Computed values

Task: estimate the PBE0-D3(BJ)//ωB97X-D3(BJ) result for the gas-phase dissociative electron attachment e⁻ + In(EtCp)Me2 → In(EtCp)Me⁻ (rearranged) + CH3 (remark: not checked against measurements).
Answer: thermochemical onset at 0 K 0.73 eV

Task: estimate the r2SCAN+rVV10 result for P substituting for Co at the coincidence interface of Si-terminated CoSi2(111) with two sheets of graphene (substituting for Co 2.4 Å from the interface plane, one solute atom per 1.10 nm², matched at 3:7 surface cells, rotated by 10.9°, graphene strained by 0.1% and 0.1%) (remark: not checked against measurements; an idealized interface, with no sites tried inside the graphene).
Answer: segregation energy relative to a substitutional site in bulk CoSi2 (negative = favorable segregation) -1.39 eV

Q: What does rev-vdW-DF2 with HSE06 band edges give for Mn(Cd) in CdMg3Te4 (space group P-43m) (ordered alloy, elemental reference states for all atomic chemical potentials) (remark: not checked against measurements)?
A: The formation energy for E_F in the middle of the band gap is 0.57 eV and the stable charge state q at midgap E_F is 0.00 e.

Q: What does r2SCAN+rVV10 give for an m-ZrO2 (100) slab in vacuum (P21/c, 6 cation layers) (peroxo groups on both surfaces from 1 additional O per 28 Å² on each) (remark: not checked against measurements)?
A: The mean surface M–(μ_2-O) bond distance is 1.96 Å, the average Bader charge of 2-fold coordinated surface O is -1.19 e, the mean surface M–(μ_4-O) bond distance is 2.24 Å, the average Bader charge of 4-fold coordinated surface O is -1.37 e, the mean bond length of peroxide O bound to 2 cations (at the surface) is 2.19 Å and the mean Bader charge of peroxide O bound to 2 cations (at the surface) is -0.65 e.

Task: estimate the transition-state theory on r2SCAN-D4//PBE0-D3(BJ) result for the gas-phase reaction HfCp2(NMe2)2 → HfCp2H(NMe2) + MeN=CH2 (remark: not checked against measurements).
Answer: log10 of the high-pressure-limit unimolecular rate constant k∞ in s⁻¹ at 200 °C -10.7, log10 of the high-pressure-limit unimolecular rate constant k∞ in s⁻¹ at 300 °C -6.6 and log10 of the high-pressure-limit unimolecular rate constant k∞ in s⁻¹ at 400 °C -3.7

Q: What does HSE06 give for a Ga dangling bond (backed by two As and one O) near the interface of Al2O3 on Ga-terminated GaAs(001) (0.5 Å into the GaAs from interface 2, the lower cation-terminated (001) face of GaAs against Al2O3, total charge +1, reaction: Ga-H → bare Ga + H in a nearby bond) (remark: one path at one site in one model; not checked against measurements)?
A: The energy of the transition state relative to the neutral passivated site alone and a hole at the valence edge of GaAs is 1.59 eV and the energy of the final state relative to the neutral passivated site alone and a hole at the valence edge of GaAs is 1.46 eV.

Q: What does HSE06 on r2SCAN geometries give for a Ga atom (neighbours O at 1.90, 1.94, 1.98 and 1.98 Å; H at 1.61 Å; nearest metal In at 2.97 Å; 1.61 Å from the defect) at an O vacancy holding one H (charge -1; as H on metal; the missing O was bonded to 2 In, 1 Ga and 1 Zn; nearest metals In at 2.1 Å, Ga at 2.1 Å, Zn at 2.2 Å, In at 2.3 Å and Zn at 3.3 Å) in amorphous InGaZnO4 (remark: such values missed their lab check; a learned potential made the glass; it may ionize in a larger cell; metals trap two of the electrons, and in HSE06 such forms are almost never as stable as charge +1)?
A: The nuclear quadrupole coupling constant C_Q of ⁷¹Ga is 14.3 MHz and the EFG asymmetry parameter η is 0.70.

Q: What does harmonic transition-state theory on optB88-vdW//rev-vdW-DF2 give for the reaction Pt(MeCp)(CH3)* → Pt(CH3)* + (MeCp)* on Si-terminated PtSi(011) (axes b < a < c) (remark: the same calculation in rev-vdW-DF2 missed its lab check on barriers; the saddle has no imaginary mode on a rigid slab)?
A: The log10 of the forward rate constant in s⁻¹ at 200 °C is 12.3, the log10 of the forward rate constant in s⁻¹ at 300 °C is 12.4, the log10 of the forward rate constant in s⁻¹ at 400 °C is 12.5 and the log10 of the reverse rate coefficient in s⁻¹ per surface site at 300 °C, for unit coverages of the reacting species is 9.3.

Task: estimate the vdW-DF2 result for SiMe3F adsorbed on bare Mo(110) (coverage 0.89 per nm², reacted: split into SiC2H6F (on Mo) and CH3 (on Mo), 1 Si-C bond opened) (remark: the same calculation in r2SCAN+rVV10 missed its lab check; other products may be lower).
Answer: reaction energy for chemisorption from the gas, with reaction at the surface (negative = exothermic) -0.12 eV

Q: What does PBEsol + transition-state theory with r2SCAN vibrations give for PtAl2 (space group Fm-3m) (0.2 at.% excess Pt) (remark: the same calculation in r2SCAN missed its lab check on diffusion in compounds; a lower path may exist)?
A: The activation energy for net-transport (non-tracer) diffusion of whole formula units at 300 °C is 2.52 eV, the common logarithm of the net-transport formula-unit diffusivity (not a tracer diffusivity) in cm²/s at 100 °C is -36.7, the common logarithm of the net-transport formula-unit diffusivity (not a tracer diffusivity) in cm²/s at 300 °C is -24.8 and the common logarithm of the net-transport formula-unit diffusivity (not a tracer diffusivity) in cm²/s at 400 °C is -21.6.

Task: estimate the HSE06+rVV10 on r2SCAN+rVV10 geometries result for one K atom on freestanding single-layer h-BN with an isolated N monovacancy (deposited from above, final relaxed position, 71 atoms in the periodic sheet).
Answer: HOMO energy referenced to vacuum at the atom-bearing face -3.01 eV and LUMO energy referenced to vacuum at the atom-bearing face -1.26 eV

Q: What does PBE0-D3(BJ)//ωB97X-D3(BJ) give for the gas-phase dissociative electron attachment e⁻ + BMe2Br → BMe2 + Br⁻ (remark: not checked against measurements)?
A: The thermochemical onset at 0 K is 1.25 eV.

Q: What does HSE06 ΔSCF on r2SCAN geometries give for Rh(Hf) in m-HfO2 (charge -3, atom: O with 2 Hf at 2.01 to 2.10 Å and 1 Rh at 2.10 Å, 2.1 Å from the defect) (remark: such values missed their lab check)?
A: The O 1s core-level shift relative to the same site in the perfect crystal is -1.01 eV and the O 1s core-level binding energy shift relative to the average over O sites in the perfect crystal is -1.27 eV.

Q: What does ωB97M-V//ωB97X-D3(BJ) give for gas-phase fragmentation of the NbCl5⁻ anion to NbCl4⁻ and atomic chlorine (remark: not checked against measurements)?
A: The 0 K dissociation energy is 3.45 eV.

Q: What does ωB97X-D3(BJ) give for gaseous GaCl(NMe2)2 (name: chlorobis(dimethylamido)gallium)?
A: The Ga partial atomic charge (Hirshfeld) is 0.54 e, the Cl partial atomic charge (Hirshfeld) is -0.24 e and the stockholder (Hirshfeld) charge on each dimethylamido ligand is -0.15 e.

Task: estimate the GGA-PBEsol result for the band of the Si-O stretch of OH bonded to Si (mixed with the motion of the slab's own bonds; one mode per cell) at the reacting site before the step O-SiH3* + H2O → O-SiH2(OH)* + H2 (earlier: SiH3(NiPr2) binds at O-H and loses NiPr2 as HNiPr2) on (101) surface of α-cristobalite SiO2 with 4.9 Q³ silanols/nm² (1.6 nm² surface cell) (remark: not checked against measurements; rough, from few k-points).
Answer: infrared band strength per cell, summed over the two in-plane axes 64 km/mol